Calculated properties

Hf5In2Sn [I4/mmm, no. 139]
functional: r²SCAN
density of electronic states g(E) within roughly 0.2 eV on either side of the Fermi level: 0.712 states/eV per atom

ordered Sr0.5Ca1.5RhAgN [Fmmm, no. 69]
functional: PBEsol
density of electronic states g(E) within roughly 0.2 eV on either side of the Fermi level: 0.397 states/eV per atom
polycrystalline shear modulus in the Voigt-Reuss-Hill approximation: 41.04 GPa
VRH-averaged elastic modulus E: 105.0 GPa
Voigt-Reuss-Hill Poisson ratio ν_VRH: 0.279
polycrystalline longitudinal sound velocity: 4.876 km s⁻¹
shear sound speed (polycrystalline): 2.698 km s⁻¹

TaV5Rh2 [P-4m2, no. 115], (001) plane strained biaxially by -2%
functional: PBEsol
remark: doubtful: the average over energy may be far from the value at the Fermi level itself, and can even change the other way
density of electronic states g(E) within roughly 0.2 eV on either side of the Fermi level: 0.820 states/eV per atom

TaIrCo2 [Amm2, no. 38]
functional: PBEsol
density of electronic states g(E) within roughly 0.2 eV on either side of the Fermi level: 0.776 states/eV per atom

Nb5V2 [R-3m, no. 166]
functional: r²SCAN
density of electronic states g(E) within roughly 0.2 eV on either side of the Fermi level: 1.453 states/eV per atom

TaNiGa [P-62m]
functional: SCAN
density of electronic states g(E) within roughly 0.2 eV on either side of the Fermi level: 0.401 states/eV per atom

Ta3Co2Cu3 [P-62m, no. 189]
functional: r²SCAN
density of electronic states g(E) within roughly 0.2 eV on either side of the Fermi level: 0.573 states/eV per atom

La2Mo2C3 [C2/m]
functional: SCAN
density of electronic states g(E) within roughly 0.2 eV on either side of the Fermi level: 0.335 states/eV per atom

Co3AgAl4 [P3m1, no. 156]
functional: HSE12
density of electronic states g(E) within roughly 0.2 eV on either side of the Fermi level: 0.253 states/eV per atom
spin polarization ratio near the Fermi energy: 15.95 %
maximum local spin moment: 2.169 Bohr magnetons

Heusler MnCo2Si [Fm-3m, no. 225]
functional: M06-SX
density of electronic states g(E) within roughly 0.2 eV on either side of the Fermi level: 0.233 states/eV per atom
spin polarization ratio near the Fermi energy: 18.73 %
maximum local spin moment: 3.623 Bohr magnetons
expt.: ordered moment 3.6 μB (L21, for Mn)

Zn2GaMg [Pmma], -2% uniaxial strain along [001]
functional: r²SCAN+SOC
density of electronic states g(E) within roughly 0.2 eV on either side of the Fermi level: 0.288 states/eV per atom

Ag5Li3 [P4/mmm, no. 123], pressure: 6 GPa
functional: MN15-L
remark: doubtful: the run may have ended in a false, metastable or unconverged electronic or spin state
density of electronic states g(E) within roughly 0.2 eV on either side of the Fermi level: 0.316 states/eV per atom

HfAlGe [Cmcm, no. 63], (001) plane strained biaxially by -1.5%
functional: r²SCAN
density of electronic states g(E) within roughly 0.2 eV on either side of the Fermi level: 0.413 states/eV per atom
elastic strain energy: 4.139 meV atom⁻¹
mean biaxial stress (tension positive): -2.337 GPa

FePt4Zn [P4/mmm], -4.5% biaxial strain in the (001) plane
functional: PBEsol
density of electronic states g(E) within roughly 0.2 eV on either side of the Fermi level: 0.629 states/eV per atom
spin polarization ratio near the Fermi energy: -11.14 %
maximum local spin moment: 2.829 Bohr magnetons
MCA energy (positive for easy-axis anisotropy): 0.795 meV atom⁻¹
K_MCA (> 0 for an easy axis): 9.368 MJ/m³
orbital part of the moment on the most strongly magnetic element: 0.068 Bohr magnetons

Cr2VWN4 [P3m1]
functional: v2-sregTM
remark: doubtful: the average over energy may be far from the value at the Fermi level itself, and can even change the other way
density of electronic states g(E) within roughly 0.2 eV on either side of the Fermi level: 0.465 states/eV per atom

Au6CuAl2 [C2/m], +3.6% biaxial strain in the (001) plane
functional: PBEsol
density of electronic states g(E) within roughly 0.2 eV on either side of the Fermi level: 0.297 states/eV per atom
elastic strain energy: 14.12 meV atom⁻¹
mean biaxial stress (tension positive): 4.206 GPa

Fe2Pd3Pt2Ni [Pmm2, no. 25]
functional: PBEsol
remark: doubtful
density of electronic states g(E) within roughly 0.2 eV on either side of the Fermi level: 0.979 states/eV per atom

Fe5Co2Ni [Cmm2, no. 35], uniaxial [100] strain of +2%, laterally clamped
functional: r²SCAN
density of electronic states g(E) within roughly 0.2 eV on either side of the Fermi level: 0.659 states/eV per atom
spin polarization ratio near the Fermi energy: -60.41 %
maximum local spin moment: 2.756 Bohr magnetons

Ir3Fe3Cu2 [Cmmm, no. 65], (001) plane strained biaxially by -2.4%
functional: PBEsol
density of electronic states g(E) within roughly 0.2 eV on either side of the Fermi level: 0.933 states/eV per atom
spin polarization ratio near the Fermi energy: 3.77 %
maximum local spin moment: 2.538 Bohr magnetons
elastic strain energy: 16.25 meV atom⁻¹
mean biaxial stress (tension positive): -9.160 GPa

Co7Au [Fm-3m, no. 225], keeping the Co7Cu lattice
functional: WC
density of electronic states g(E) within roughly 0.2 eV on either side of the Fermi level: 1.139 states/eV per atom
spin polarization ratio near the Fermi energy: -75.92 %
maximum local spin moment: 1.660 Bohr magnetons

Sc4S3 [R-3m, no. 166]
functional: rev-vdW-DF2
density of electronic states g(E) within roughly 0.2 eV on either side of the Fermi level: 0.600 states/eV per atom

Ti2ZrRuN4 [P-6m2], at 3 GPa
functional: HSE06
density of electronic states g(E) within roughly 0.2 eV on either side of the Fermi level: 0.574 states/eV per atom

HfMoN2 [P-6m2], at 12 GPa
functional: LAK
density of electronic states g(E) within roughly 0.2 eV on either side of the Fermi level: 0.336 states/eV per atom

Ta3Co3Cu4 [P3m1, no. 156]
functional: PBEsol
density of electronic states g(E) within roughly 0.2 eV on either side of the Fermi level: 0.950 states/eV per atom
spin polarization ratio near the Fermi energy: -39.80 %
maximum local spin moment: 1.687 Bohr magnetons